Simulation summary

We ran rev-vdW-DF2//PBE0-D3(BJ) on the gas-phase reaction WBr5 → WBr4 + Br (remark: not checked against measurements; spin-orbit coupling is treated only roughly) and found that its Δ_rH(298 K) is 231.5 kJ/mol.

When a substitutional nitrogen impurity at the oxygen site neighboring copper in an interstitial position in alpha-quartz silica (charge +1, spin 1/2, about C1 symmetry, nucleus: N with 2 Si at 1.68 Å and 1 Cu at 1.82 Å, part of the defect, 1.82 Å from the atom with the most spin) is calculated with PBEsol on HSE06 geometries, the isotropic part of the nitrogen-14 hyperfine tensor is 5.68 MHz, the nitrogen-14 anisotropic hyperfine parameter (A∥ − a)/2 is 14.6 MHz, the e²Qq/h (¹⁴N) is -1.67 MHz and the Voronoi atomic spin population ρ is 0.303 electrons.

We ran PBE0-D3(BJ)//ωB97X-D3(BJ) on the gas-phase dissociative electron attachment e⁻ + Sn(iPr)(NMe2)2 → Sn(iPr)(NMe2) + NMe2⁻ (remark: not checked against measurements) and found that its thermochemical threshold at 0 K is 0.70 eV.

We ran HSE on Lu-substituted wurtzite AlN (41.7% cation-site substitution) (stress-free, one quasi-random Al28Lu20N48 cell) (remark: this method missed its lab check) and found that its calculated band gap (counting any defect levels) is 3.97 eV.

When a Zn atom (bonded to 4 O at 1.90 to 2.08 Å) in amorphous oxide of In and Zn in the atomic ratio 1:3 (defect-free, quenched sample 2) is calculated with r²SCAN with semicore states (remark: such values missed their lab check; a learned potential made the glass), the ⁶⁷Zn quadrupole coupling constant (C_Q) is -29.2 MHz.

We ran a collision-limit estimate on CCSD(T)//PBE0-D3(BJ) on the gas-phase reaction PH2(SH) → PH2 + SH (remark: not checked against measurements) and found that its upper limit of log10 k∞ (k∞ in s⁻¹) at 200 °C is -12.4, its upper limit of log10 k∞ (k∞ in s⁻¹) at 300 °C is -7.2 and its upper limit of log10 k∞ (k∞ in s⁻¹) at 400 °C is -3.6.

When a Ga atom (bonded to 4 O; 3.15 Å from the defect) at interstitial H (charge -1; as H on metal; nearest metals Zn at 1.6 Å, Ga at 2.6 Å, Ga at 2.7 Å, Ga at 3.1 Å and Ga at 3.1 Å) in amorphous 2:3:1 indium-gallium-zinc oxide is calculated with LAK on r²SCAN geometries (remark: such values missed their lab check; a learned potential made the glass; usually not the lowest form at this charge), the ⁷¹Ga NMR quadrupolar coupling parameter C_Q is -18.8 MHz.

When a surface Ru atom (bonded to O and 9 Ru, and to C of the adsorbate; 1.1 Å below the adsorbate-free surface's top heavy atom; one of 2 alike) beside reacted AlHMe2 (split into CH4Al (on O and Ru) and CH3 (on Ru)) on O-precovered Ru(0001) (0.25 ML, hcp sites, 2×2) (coverage 0.99 per nm²) is calculated with RPBE ΔSCF on r²SCAN+rVV10 geometries (remark: its lab check passed, but had no case like this; other products may be lower), the E_B(Ru 3d5/2) (E_F = 0, calibrated to one experimental line) is 280.12 eV and the binding energy offset of the ruthenium 3d5/2 photoemission peak from the substrate's own peak is 0.13 eV.

When an isolated pair of neutral Sc and Br atoms (lowest electronic state found) is calculated with scalar-relativistic r²SCAN, the energy separation of the two lowest-lying electronic configurations found at an internuclear distance of 0.9 Å is 0.19 eV, the energy separation of the two lowest-lying electronic configurations found at an internuclear distance of 1 Å is 0.25 eV, the energy separation of the two lowest-lying electronic configurations found at an internuclear distance of 1.1 Å is 0.20 eV, the energy separation of the two lowest-lying electronic configurations found at an internuclear distance of 1.2 Å is 0.32 eV, the energy separation of the two lowest-lying electronic configurations found at an internuclear distance of 1.3 Å is 0.05 eV and the energy separation of the two lowest-lying electronic configurations found at an internuclear distance of 1.4 Å is 0.34 eV.

When a substitutional chromium impurity at the gallium site in wurtzite gallium nitride in P63mc, no. 186 (charge 0, spin 3/2, about C1 symmetry, nucleus: Ga with 4 N at 1.94 to 1.96 Å, 3.21 Å from the atom with the most spin) is calculated with r²SCAN on HSE06 geometries (remark: the isotropic part lacks core polarization; in a test radical the isotropic part was over 25% off the all-electron value), the ⁶⁹Ga isotropic hyperfine coupling is 22.8 MHz and the Ga-69 dipolar hyperfine constant A_dip (A∥ = A_iso + 2A_dip) is 1.11 MHz.

When one boron atom captured by a single vacancy in copper (Cu) in Fm-3m, no. 225 (B next to 12 Cu) is calculated with r²SCAN (remark: not checked against measurements), the ZPE-uncorrected E_bind(B_i–vacancy) with attraction taken as positive is 1.05 eV and the vacancy trapping energy of interstitial boron with zero-point correction (positive when trapping is favorable) is 1.15 eV.

We ran r²SCAN on HSE06 geometries on a substitutional nickel impurity in diamond cubic silicon (charge -1, spin 1/2, about Cs symmetry, nucleus: Si with 4 Si at 2.36 Å, 5.98 Å from the atom with the most spin, mean of 2 alike) (remark: not the lowest state that a search found; the ground state is unsure) and found that its Voronoi atomic spin population ρ is 0.027 electrons.

We ran rev-vdW-DF2 on the reaction HfBr* → Hf* + Br* on Si-terminated HfSi(210) (axes b < c < a) and found that its length of the breaking Hf-Br bond in the transition state is 4.04 Å, its imaginary frequency of the transition state (magnitude, rigid slab) is 23 cm^-1, its total net Bader charge of the adsorbed species in the TS geometry is -0.11 e and its ZPE difference between transition state and initial state is -0.01 eV.

We ran r²SCAN on r²SCAN+rVV10 geometries on a Cl atom (in ClMoO2; bonded to Mo) of the adsorbed product of the step Si-H* + MoO2Cl2 → Si-MoO2Cl* + HCl on H-terminated Si0.5Ge0.5(100)-(2×1) (one H per dimer atom) (coverage 0.82 per nm²) (remark: one random arrangement of the alloy; the product may have lower forms) and found that its atoms-in-molecules (AIM) charge on Cl in the ground state is -0.53 e.

When Al(CH3CH(CH2)CH3)(CH3CH(CH3)O) adsorbed on Al-terminated Al3Ti(110) is calculated with rev-vdW-DF2, the net adsorbate charge (Bader partitioning of the electron density) is -0.51 e, the work function change upon adsorption at one adsorbate per 1.4 nm² is -0.45 eV and the highest adsorbate normal-mode frequency (harmonic approximation) is 3022 cm^-1.

We ran CCSD(T)//ωB97X-D3(BJ) on the unimolecular decomposition of NO2(g) to NO(g) and O(g) (remark: not checked against measurements) and found that its bond dissociation energy (BDE) at 0 K is 3.01 eV.

When RuAl in Pm-3m (in uniaxial strain normal to (100), lateral lattice held) is calculated with r²SCAN (remark: run without spin, though a magnetic state lies lower at the highest stress), the elastic strain energy per atom under a tensile strain of 1.2% is 1.9 meV/atom, the elastic strain energy per atom under a tensile strain of 3% is 11.8 meV/atom, the elastic strain energy per atom under a tensile strain of 6% is 44.5 meV/atom, the elastic strain energy per atom under a tensile strain of 9% is 94.4 meV/atom, the elastic strain energy per atom under a tensile strain of 12% is 158.2 meV/atom and the elastic strain energy per atom under a tensile strain of 15% is 233.4 meV/atom.

We ran r²SCAN on HSE06 geometries on C on O's site in MgO in Fm-3m (charge +2, spin 1, about C2v symmetry, nucleus: Mg with 6 O at 2.02 to 2.38 Å, 3.18 Å from the atom with the most spin, mean of 2 alike) (remark: this charge is never the stable one) and found that its e²qQ/h for ²⁵Mg is 6.84 MHz and its Voronoi atomic spin population ρ is 0.007 electrons.

We ran one-shot HSE06 on r²SCAN+rVV10 orbitals and geometries on a slab model of the monoclinic HfO2 (-111) surface (P21/c, free-standing, 8 cation layers) (in-plane lattice relaxed, with areas as cut, bare) (remark: this method missed its lab check; the k-mesh can miss a band edge) and found that its ionisation potential from the bulk valence band maximum averaged over the two faces is 8.02 eV.

When cyclo[CH2CH2CH2CH2CH]* → cyclo[CH2CH2CH2CHCH]* + H* on N/Ti-terminated TiN(100) is calculated with harmonic transition-state theory on optB88-vdW//rev-vdW-DF2 (remark: the same calculation in rev-vdW-DF2 missed its lab check on barriers), the log10 k_fwd (s⁻¹) at 200 °C is 3.0, the log10 k_fwd (s⁻¹) at 300 °C is 4.9, the log10 k_fwd (s⁻¹) at 400 °C is 6.2 and the log10 k_b (s⁻¹ per site, unit coverages) at 300 °C is 8.2.

We ran HSE06-D3(BJ)//r²SCAN+rVV10 on the reaction Al(NH3)2* + 3 F* → Al vacancy + AlF3(NH3)2(g) at a top Al atom (originally bonded to 2 O and 2 F) on a-Al2O3 with 7.2 F/nm² (1.11 nm² cell) (remark: not checked against measurements; a state may be metastable; one patch of a glass that a learned potential made; the surface is metastable, as it has a lower form) and found that its etch product desorption energy is 2.96 eV.

When an isolated GeO2(001) slab of 2 cation planes built from the α-PbO2-like Pbcn phase (indexed on a 4.3 × 5.3 × 4.8 Å cell, bare) is calculated with r²SCAN+rVV10 (remark: not checked against measurements; the film left that phase as it relaxed, and what it became depends on the search), the surface excess energy per unit area relative to the parent crystal, averaged over both sides is 1.283 J m-2, the excess energy over the rutile-type (P42/mnm) bulk crystal is 1017.2 meV per cation and the magnitude of the vacuum potential step across the slab is 0.00 eV.

We ran RPBE + transition-state theory with r²SCAN vibrations on LaSi2 in I41/amd (0.2 at.% excess La) (remark: the same calculation in r2SCAN missed its lab check on diffusion in compounds; leaves out a mechanism that could be faster; a lower path may exist) and found that its local Arrhenius slope −k_B ∂ln D/∂(1/T) at 300 °C for net-transport, non-tracer D of Si within the basal plane is 0.42 eV, its lg(D_⊥c/(cm²/s)) of Si, net-transport non-tracer diffusivity, T = 100 °C is -9.7, its lg(D_⊥c/(cm²/s)) of Si, net-transport non-tracer diffusivity, T = 300 °C is -7.8 and its lg(D_⊥c/(cm²/s)) of Si, net-transport non-tracer diffusivity, T = 400 °C is -7.2.

We ran rev-vdW-DF2 on *Al(CH3)Cl2 → *Al(CH3)Cl + *Cl over Ni(111) (remark: this method missed its lab check) and found that its apparent activation energy relative to the gas-phase reactant is -1.77 eV.

When wurtzite Zn0.67Mg0.33O with Zr on 2.08% of the cation sites and compensating vacancies on 2.08% of the cation sites (stress-free, one quasi-random Zn30Mg16ZrO48 cell) is calculated with r²SCAN (remark: not checked against measurements), the static k value perpendicular to the c-axis at fixed strain is 7.46 and the static dielectric tensor component ε_33 at fixed strain is 9.67.

When gaseous PdMe2 (name: dimethylpalladium) is calculated with ωB97X-D3(BJ), the Hirshfeld charge on Pd is 0.41 e and the Hirshfeld charge on each CH3 ligand is -0.21 e.

When the reaction MoO2Cl2* → MoO2Cl* + Cl* on Si-terminated hexagonal MoSi2(10-11) is calculated with r²SCAN+rVV10//rev-vdW-DF2 (remark: this method puts whole depositions too far uphill), the reaction energy with each species adsorbed separately is -0.51 eV.

When N on O's site in HfSiO4 in I41/amd (charge +2, spin 1/2, about C1 symmetry, nucleus: O with 1 N at 1.41 Å, 1 Si at 1.77 Å and 2 Hf at 2.46 to 2.49 Å, 1.41 Å from the atom with the most spin) is calculated with HSE (remark: a lower, rearranged state exists), the isotropic hyperfine parameter a for ¹⁷O is -15.4 MHz, the uniaxial hyperfine constant b of the oxygen-17 nucleus (A∥ = a + 2b) is -14.3 MHz, the ¹⁷O quadrupolar coupling constant C_Q is -12.9 MHz, the asymmetry parameter of the electric-field-gradient (EFG) tensor is 0.58, the Voronoi atomic spin population ρ is 0.067 electrons and the s-orbital spin population in the atom's PAW sphere is 0.002 electrons.

When interstitial H (charge +1; 1.3 Å into the amorphous SiO2 from the interface; nearest its centre are H at 0.0 Å, O at 1.0 Å and O at 1.9 Å) in a stack of SiO2 on Si0.75Ge0.25(110) biaxially strained to the Si lattice constant is calculated with PBEsol on HSE06 geometries (remark: atoms' shifts narrowly missed their lab check; one small model of the interface), the defect-induced initial-state Si 2p core-level shift for one atom 2.8 Å from the defect center is 0.56 eV, the defect-induced initial-state Si 2p core-level shift for one atom 3.0 Å from the defect center is 0.57 eV, the defect-induced initial-state O 1s binding-energy shift for one atom 3.2 Å from the defect center (lower-valued of 2 site types at that distance) is 0.41 eV, the defect-induced initial-state O 1s binding-energy shift for one atom 3.2 Å from the defect center (higher-valued of 2 site types at that distance) is 0.82 eV, the defect-induced initial-state Si 2p core-level shift for one atom 3.4 Å from the defect center is 0.48 eV and the defect-induced initial-state O 1s core-level shift for one atom 3.4 Å from the defect center is 0.90 eV.

We ran transition-state theory on r²SCAN+rVV10 on Ir/Ir(111), single adatom at a B-type step with alternating Ir and Sb edge atoms (remark: this method missed its lab check on barriers; the search for paths was incomplete; the adatom is metastable, as it's lower once it enters or rearranges the surface; a saddle lies slightly off the traced path; the added element's arrangement is assumed; the prefactor is assumed, and may be tenfold off) and found that its exchange-mediated step-descent rate per path, 25 °C is 11000 s⁻¹, its exchange-mediated step-descent rate per path, 100 °C is 510000 s⁻¹, its exchange-mediated step-descent rate per path, 250 °C is 4.1e+07 s⁻¹ and its exchange-mediated step-descent rate per path, 400 °C is 4.6e+08 s⁻¹.

When the gas-phase reaction ScPh3 → ScPh2 + Ph is calculated with PBE0-D3(BJ), the Sc-L bond length in the reactant (L = leaving ligand, bound through C) is 2.191 Å, the Wiberg-Mayer bond order to the leaving group (total) is 0.72, the reciprocal of the compliance constant of the bond that breaks is 161 N/m, the net charge on the dissociating ligand in the undissociated reactant from Bader analysis is -0.65 e and the D_e (frozen fragment geometries) is 366 kJ/mol.

We ran r²SCAN+rVV10 on one Ni atom on free-standing monolayer 1T-SnS2 with one S vacancy in the upper face (at the transition state for passing through) and found that its z coordinate relative to the sheet's mid-plane is 0.51 Å, its Bader charge of Ni is -0.05 e, its μ_Ni (Hirshfeld) is 0.00 μ_B, its total magnetic moment is 0 μ_B, its shortest Ni–S distance d_min is 2.36 Å and its shortest Ni–Sn distance d_min is 2.40 Å.